Crystal	System	Theory	Remark	Result
HfO<sub>2</sub> (polar orthorhombic Pca2₁) doped with Mn on 9.38% of the cation sublattice and charge-balanced by vacancies on 4.69% of O sites	stress-free boundary conditions, one quasirandom Hf<sub>29</sub>Mn<sub>3</sub>O<sub>61</sub> simulation cell, whole-cell polarization switching that swaps polar and spacer layers	PBEsol	not checked against measurements; the polar phase is strongly distorted	switching barrier 53.5 meV per formula unit; energy of the reversed state relative to the start, with the dopants left in place 49.8 meV per formula unit; spontaneous polarization (half the charge switched along c) 38.8 μC/cm²
polar orthorhombic (Pca21) Hf0.5Zr0.5O2 with Sn on 18.8% of the cation sites	stress-free, one quasi-random Hf13Zr13Sn6O64 cell, lowest unconstrained path found for polarization reversal in 32 formula units	LDA	not checked against measurements; the saddle is unconfirmed	switching barrier 37.6 meV per formula unit
Hf<sub>0.5</sub>Zr<sub>0.5</sub>O<sub>2</sub> (polar orthorhombic Pca2₁) doped with La on 6.25% of the cation sublattice and charge-balanced by vacancies on 1.56% of O sites	0 GPa, one Hf<sub>15</sub>Zr<sub>15</sub>La<sub>2</sub>O<sub>63</sub> quasirandom supercell, spatially uniform +P to −P switching, tetragonal pathway	HSE06 on r²SCAN+rVV10 geometries	not checked against measurements; the tetragonal structure is distorted	switching barrier 52.4 meV per formula unit
wurtzite AlN:Sc with 50% cation substitution and Sc columns running along the c axis	free of stress, Al<sub>24</sub>Sc<sub>24</sub>N<sub>48</sub> per cell, coherent 180° polarization switching through the hexagonal layered form	r²SCAN+rVV10	not checked against measurements	switching barrier 40.7 meV per formula unit; energy of the reversed state relative to the start, with the dopants left in place -0.1 meV per formula unit
Ce-alloyed polar Pca2₁ HfO<sub>2</sub> with Ce on 6.25% of cation sites	(111) epitaxial film, biaxial strain of -1%, alloy modelled by one Hf<sub>30</sub>Ce<sub>2</sub>O<sub>64</sub> SQS, spatially uniform switching where the spacer layers turn polar and the polar layers turn into spacers	r²SCAN	not checked against measurements; another path to the same state is lower	switching barrier 63.0 meV per formula unit
polar orthorhombic (Pca2_1) Hf<sub>0.5</sub>Zr<sub>0.5</sub>O<sub>2</sub>, Y on 6.25% of cation sites, Ce on 3.12% of cation sites, compensating O vacancies on 1.56% of O sites	fully relaxed, one Zr<sub>15</sub>Hf<sub>14</sub>Y<sub>2</sub>CeO<sub>63</sub> SQS, uniform shift-across (SA) switching path through Pbcm, O passing through the cation planes	r²SCAN	not checked against measurements	switching barrier 153.6 meV per formula unit; energy of the reversed state relative to the start, with the dopants left in place 15.7 meV per formula unit; spontaneous polarization (half the charge switched along c) 69.1 μC/cm²
Si-alloyed polar Pca2₁ HfO<sub>2</sub> with Si on 6.25% of cation sites	(001) epitaxial film, biaxial strain of -2%, alloy modelled by one Hf<sub>30</sub>Si<sub>2</sub>O<sub>64</sub> SQS, spatially uniform switching where the spacer layers turn polar and the polar layers turn into spacers	HSE06 on r²SCAN+rVV10 geometries	not checked against measurements	switching barrier 55.5 meV per formula unit
Sc-doped wurtzite GaN with Sc on 41.7% of cation sites	(0001) film, equibiaxial strain -1%, one SQS realization (Ga<sub>28</sub>Sc<sub>20</sub>N<sub>48</sub>), lowest unconstrained path found for polarization switching in 48 f.u.	PBEsol	not checked against measurements	switching barrier 74.0 meV per formula unit
wurtzite Ga0.75Sc0.25N with La on 16.7% of the cation sites	stress-free, one quasi-random Ga28Sc12La8N48 cell, uniform polarization reversal through the layered hexagonal structure	PBEsol	not checked against measurements	switching barrier 189.7 meV per formula unit; energy of the reversed state relative to the start, with the dopants left in place -8.4 meV per formula unit; spontaneous polarization (half the charge switched along c) 104.4 μC/cm²
polar orthorhombic (Pca2_1) HfO<sub>2</sub>, Sc on 6.25% of cation sites, compensating O vacancies on 1.56% of O sites, uncompensated O vacancies on 1.56% of O sites	fully relaxed, one Hf<sub>30</sub>Sc<sub>2</sub>O<sub>62</sub> SQS, uniform shift-across (SA) switching path through Pbcm, O passing through the cation planes	r²SCAN	not checked against measurements	switching barrier 179.1 meV per formula unit; energy of the reversed state relative to the start, with the dopants left in place 11.7 meV per formula unit; spontaneous polarization (half the charge switched along c) 68.6 μC/cm²
Hf<sub>0.5</sub>Zr<sub>0.5</sub>O<sub>2</sub> (polar orthorhombic Pca2₁) doped with Gd on 6.25% of the cation sublattice and charge-balanced by vacancies on 1.56% of O sites	Hf<sub>15</sub>Zr<sub>15</sub>Gd<sub>2</sub>O<sub>63</sub> SQS (one configuration), (111) film strained biaxially by +2%, collective polarization reversal, o-t-o path	PBEsol	not checked against measurements; the tetragonal structure is distorted	switching barrier 33.1 meV per formula unit; energy of the reversed state relative to the start, with the dopants left in place 13.2 meV per formula unit; spontaneous polarization (half the charge switched along c) 43.8 μC/cm²
HfO<sub>2</sub> (polar orthorhombic Pca2₁) doped with Mg on 3.12% of the cation sublattice and charge-balanced by vacancies on 1.56% of O sites	(001) epitaxial film, biaxial strain of -1%, alloy modelled by one Hf<sub>31</sub>MgO<sub>63</sub> SQS, spatially uniform switching where the spacer layers turn polar and the polar layers turn into spacers	HSE06 on r²SCAN+rVV10 geometries	not checked against measurements	switching barrier 73.4 meV per formula unit
Sc-doped wurtzite GaN with Sc on 50% of cation sites	(0001) film, equibiaxial strain -1%, one SQS realization (Ga<sub>24</sub>Sc<sub>24</sub>N<sub>48</sub>), lowest unconstrained path found for polarization switching in 48 f.u.	HSE06 on r²SCAN+rVV10 geometries	not checked against measurements	switching barrier 70.2 meV per formula unit
Si-alloyed polar Pca2₁ Hf<sub>0.5</sub>Zr<sub>0.5</sub>O<sub>2</sub> with Si on 6.25% of cation sites	Hf<sub>15</sub>Zr<sub>15</sub>Si<sub>2</sub>O<sub>64</sub> SQS (one configuration), (001) film strained biaxially by -3%, collective polarization reversal, o-t-o path	LDA	not checked against measurements	switching barrier 78.0 meV per formula unit; energy of the reversed state relative to the start, with the dopants left in place 18.8 meV per formula unit; spontaneous polarization (half the charge switched along c) 58.7 μC/cm²
La-doped wurtzite GaN with La on 16.7% of cation sites	stress-free, one Ga<sub>40</sub>La<sub>8</sub>N<sub>48</sub> SQS, most favourable unconstrained ferroelectric reversal path identified in a cell of 48 f.u.	HSE06 on r²SCAN+rVV10 geometries	not checked against measurements	switching barrier 56.5 meV per formula unit
Sc-doped wurtzite GaN with Sc on 16.7% of cation sites	(0001) film with ε<sub>xx</sub> = ε<sub>yy</sub> = +1% in the film plane, one Ga<sub>40</sub>Sc<sub>8</sub>N<sub>48</sub> SQS supercell, all dipoles reversed together via the layered hexagonal structure	r²SCAN+rVV10	not checked against measurements	switching barrier 395.4 meV per formula unit; energy of the reversed state relative to the start, with the dopants left in place 0.2 meV per formula unit
B-doped wurtzite GaN with B on 4.17% of cation sites	(0001) film with ε<sub>xx</sub> = ε<sub>yy</sub> = +1% in the film plane, one Ga<sub>46</sub>B<sub>2</sub>N<sub>48</sub> SQS supercell, all dipoles reversed together via the layered hexagonal structure	HSE06 on r²SCAN+rVV10 geometries	not checked against measurements	switching barrier 494.0 meV per formula unit
HfO<sub>2</sub>:(Sc,F) in the polar Pca2₁ phase, 12.5% cation-site Sc and 6.25% anion-site F	stress-free, one Hf<sub>28</sub>Sc<sub>4</sub>O<sub>60</sub>F<sub>4</sub> SQS, most favourable unconstrained ferroelectric reversal path identified in a cell of 32 f.u.	LDA	not checked against measurements	switching barrier 47.0 meV per formula unit
HfO<sub>2</sub> (polar orthorhombic Pca2₁) doped with Ba on 3.12% of the cation sublattice and charge-balanced by vacancies on 1.56% of O sites	(111) film, equibiaxial strain +2%, one SQS realization (Hf<sub>31</sub>BaO<sub>63</sub>), lowest unconstrained path found for polarization switching in 32 f.u.	HSE06 on r²SCAN+rVV10 geometries	not checked against measurements	switching barrier 39.2 meV per formula unit
B-doped wurtzite Al<sub>0.75</sub>Sc<sub>0.25</sub>N with B on 8.33% of cation sites	(0001) film, equibiaxial strain -1%, one SQS realization (Al<sub>32</sub>Sc<sub>12</sub>B<sub>4</sub>N<sub>48</sub>), lowest unconstrained path found for polarization switching in 48 f.u.	r²SCAN	not checked against measurements	switching barrier 59.9 meV per formula unit
Mg-doped wurtzite ZnO with Mg on 50% of cation sites	(0001) film, equibiaxial strain -1%, one SQS realization (Zn<sub>24</sub>Mg<sub>24</sub>O<sub>48</sub>), lowest unconstrained path found for polarization switching in 48 f.u.	LDA	not checked against measurements	switching barrier 62.3 meV per formula unit
ZrO<sub>2</sub> (polar orthorhombic Pca2₁) doped with Ba on 3.12% of the cation sublattice and charge-balanced by vacancies on 1.56% of O sites	(111) epitaxial film, biaxial strain of +1%, alloy modelled by one Zr<sub>31</sub>BaO<sub>63</sub> SQS, spatially uniform switching where the spacer layers turn polar and the polar layers turn into spacers	r²SCAN+rVV10	not checked against measurements	switching barrier 49.5 meV per formula unit; energy of the reversed state relative to the start, with the dopants left in place 24.1 meV per formula unit; spontaneous polarization (half the charge switched along c) 46.8 μC/cm²; spontaneous polarization (normal to the film) 26.9 μC/cm²
wurtzite GaN with In on 33.3% of the cation sites	(0001) film at 0% biaxial strain, one quasi-random Ga32In16N48 cell, uniform polarization reversal through the layered hexagonal structure	r²SCAN	not checked against measurements	switching barrier 509.3 meV per formula unit; energy of the reversed state relative to the start, with the dopants left in place 0.2 meV per formula unit; spontaneous polarization (half the charge switched along c) 123.3 μC/cm²
Hf-doped wurtzite AlN with Hf on 6.25% of cation sites and charge-compensating vacancies on 2.08% of cation sites	stress-free, one Al<sub>44</sub>Hf<sub>3</sub>N<sub>48</sub> SQS, most favourable unconstrained ferroelectric reversal path identified in a cell of 48 f.u.	r²SCAN	not checked against measurements	switching barrier 76.8 meV per formula unit
Hf<sub>0.5</sub>Zr<sub>0.5</sub>O<sub>2</sub> in the polar orthorhombic Pca2_1 structure doped with Si at 3.12% of cation sites and containing uncompensated O vacancies at 1.56% of O sites	stress-free, one Zr<sub>16</sub>Hf<sub>15</sub>SiO<sub>63</sub> SQS, most favourable unconstrained ferroelectric reversal path identified in a cell of 32 f.u.	HSE06 on r²SCAN+rVV10 geometries	not checked against measurements; the saddle is unconfirmed; a path that begins at a vacancy wasn't tried	switching barrier 53.9 meV per formula unit
polar orthorhombic (Pca2_1) ZrO<sub>2</sub>, La on 6.25% of cation sites, Ce on 3.12% of cation sites, compensating O vacancies on 1.56% of O sites	0 GPa, one Zr<sub>29</sub>La<sub>2</sub>CeO<sub>63</sub> quasirandom supercell, spatially uniform +P to −P switching, tetragonal pathway	r²SCAN+rVV10	not checked against measurements	switching barrier 35.3 meV per formula unit; energy of the reversed state relative to the start, with the dopants left in place 30.6 meV per formula unit; spontaneous polarization (half the charge switched along c) 44.4 μC/cm²
polar orthorhombic (Pca21) Hf0.5Zr0.5O2 with Ge on 6.25% of the cation sites	(111) film at +1% biaxial strain, one quasi-random Hf15Zr15Ge2O64 cell, uniform polarization reversal with oxygen crossing the cation planes, through Pbcm	r²SCAN+rVV10	not checked against measurements	switching barrier 179.7 meV per formula unit; energy of the reversed state relative to the start, with the dopants left in place 4.4 meV per formula unit; spontaneous polarization (half the charge switched along c) 79.2 μC/cm²; spontaneous polarization (normal to the film) 45.7 μC/cm²
Gd-doped wurtzite GaN with Gd on 33.3% of cation sites	fully relaxed, one Ga<sub>32</sub>Gd<sub>16</sub>N<sub>48</sub> SQS, uniform switching through the layered hexagonal (P6_3/mmc) structure	LDA	not checked against measurements	switching barrier 262.7 meV per formula unit; energy of the reversed state relative to the start, with the dopants left in place 0.8 meV per formula unit
HfO<sub>2</sub> (polar orthorhombic Pca2₁) doped with Ca on 6.25% of the cation sublattice and charge-balanced by vacancies on 3.12% of O sites	stress-free, one Hf<sub>30</sub>Ca<sub>2</sub>O<sub>62</sub> SQS, most favourable unconstrained ferroelectric reversal path identified in a cell of 32 f.u.	HSE06 on r²SCAN+rVV10 geometries	not checked against measurements	switching barrier 36.7 meV per formula unit
Hf<sub>0.5</sub>Zr<sub>0.5</sub>O<sub>2</sub> (polar orthorhombic Pca2₁) doped with Ca on 3.12% of the cation sublattice and charge-balanced by vacancies on 1.56% of O sites	Zr<sub>16</sub>Hf<sub>15</sub>CaO<sub>63</sub> SQS (one configuration), (001) film strained biaxially by -1%, collective polarization reversal, o-t-o path	r²SCAN	not checked against measurements	switching barrier 50.4 meV per formula unit; energy of the reversed state relative to the start, with the dopants left in place 18.6 meV per formula unit; spontaneous polarization (half the charge switched along c) 50.3 μC/cm²
In-doped wurtzite AlN with In on 33.3% of cation sites	fully relaxed, one Al<sub>32</sub>In<sub>16</sub>N<sub>48</sub> SQS, uniform switching through the layered hexagonal (P6_3/mmc) structure	HSE06 on r²SCAN+rVV10 geometries	not checked against measurements	switching barrier 350.5 meV per formula unit
polar orthorhombic (Pca2_1) HfO<sub>2</sub>, La on 12.5% of cation sites, Ti on 6.25% of cation sites, compensating O vacancies on 3.12% of O sites	fully relaxed, one Hf<sub>26</sub>La<sub>4</sub>Ti<sub>2</sub>O<sub>62</sub> SQS, uniform shift-across (SA) switching path through Pbcm, O passing through the cation planes	r²SCAN+rVV10	not checked against measurements; the polar phase is strongly distorted; includes an atom's hop to another site	switching barrier 222.7 meV per formula unit; energy of the reversed state relative to the start, with the dopants left in place 93.9 meV per formula unit; spontaneous polarization (half the charge switched along c) 80.6 μC/cm²